First-principles data

ruthenium (0001) (clean starting surface, added chlorine coverage 1.3 nm⁻²), recoil ejection of RuCl from the surface, kick along the outward normal to the group fragment of 1 Ru and 1 Cl as a whole with ligands that it shared with its neighbours, which has 9 Ru-Ru and 2 Cl-Ru bonds to the surface and whose Ru lies 1.95 Å below the highest atom, 0.76 nm² cell at 0 K, one trajectory after a recoil of 8.844 eV by r²SCAN molecular dynamics -> rise of the fragment of 1 Ru and 1 Cl (at 169.09 fs) 3.51 Å, rise of the fragment of 1 Ru and 1 Cl (at 245 fs) 4.02 Å